Compound; Space group; System; Functional; Result
rhombohedral Ba2Hf7O16; R-3, rhombohedral; -; r2SCAN; formation energy per atom -3.70 eV atom⁻¹
orthorhombic Ni9SnSr2; Cmmm, orthorhombic; -; r2SCAN; "D_calc 7.56 g/cm^3; ΔE vs. competing phases 143 meV atom⁻¹; cohesive energy (E_coh) 4.11 eV atom⁻¹; total DOS at the Fermi energy 0.76 per eV per atom"
orthorhombic CsMnPrTe3; Cmcm, orthorhombic; -; r2SCAN+rVV10; "elongation ratio of the Wulff shape 1.132; equilibrium crystal shape (ECS) flatness 1.56; area fraction of the dominant facet family in the Wulff shape 36 %; mean surface energy of the equilibrium morphology 0.39 J/m²; energy of formation for a particle 5 nanometres in size -1.208 eV atom⁻¹; equilibrium crystal shape (ECS) sphericity Ψ 0.87"
orthorhombic O5SrTi2; Pnma, orthorhombic; -; HSE06; "calculated Eg^dir 4.79 eV; calculated E_gap with SO coupling 4.77 eV; D_calc 4.19 g/cm^3; ΔE vs. competing phases 5 meV atom⁻¹"
orthorhombic O5Y2Zr; Cmc21, orthorhombic; -; HSE06; "calculated Eg^dir 6.16 eV; calculated E_gap with SO coupling 6.15 eV"
tetragonal NbZn5; P4/mmm, tetragonal; -; r2SCAN; "D_calc 7.94 g/cm^3; ΔE vs. competing phases 50 meV atom⁻¹; cohesive energy (E_coh) 2.39 eV atom⁻¹; total DOS at the Fermi energy 0.53 per eV per atom"
gahnite (Al2O4Zn); -; (100) surface; r2SCAN+rVV10; "χ (semilocal DFT) 1.79 eV; ionisation energy I at the semilocal level 6.56 eV"
tetragonal FeTa8; I4/mmm, tetragonal; -; r2SCAN; B0 193 GPa
triclinic GeLi2S3TeZn; P1, triclinic; -; r2SCAN+rVV10; formation energy per atom -0.90 eV atom⁻¹
α-Y2Si2O7; P-1; Sr on Y's site; the study of a defect (r2SCAN, against HSE06's band edges, with one trapped carrier's self-interaction removed); ΔHf of the defect at EF = E_VBM + Eg/2 in its most favorable growth limit -0.24 eV
trigonal Co6FeGa5(01-12); P-3m1, trigonal; -; r2SCAN; workfunction 4.69 eV
trigonal B3C16N16NiZn2; P3m1, trigonal; -; r2SCAN+rVV10; "maximum atomic magnetic moment μ_max 1.59 μ_B; μ0M 0.00 T; magnetic energy difference ΔE = E_other − EFM (lowest-energy other order) -2 meV per magnetic atom"
orthorhombic BW3(010); Cmcm, orthorhombic; -; the study of adsorption in HSE06 (starting from r2SCAN's structures); O adsorption energy (HSE06) -1.641 eV
tetragonal Cu2InO4; I41/a, tetragonal; neutral V_O center, O-rich regime; r2SCAN; formation enthalpy 2.12 eV
Fe3Co4; I4/mmm; -; r2SCAN; "mean surface energy of the equilibrium morphology 2.65 J/m²; area fraction of the dominant facet family in the Wulff shape 30 %; equilibrium crystal shape (ECS) flatness 1.01; equilibrium crystal shape (ECS) sphericity Ψ 0.96; energy of formation for a particle 5 nanometres in size 0.157 eV atom⁻¹"
zircon-type O4SiZr; -; -; derived from HSE06, and from the study of self-trapping (r2SCAN, with the carrier's self-interaction removed), with any spin-orbit correction; calculated band gap (including any spin-orbit correction) minus the self-trapped hole level depth 5.19 eV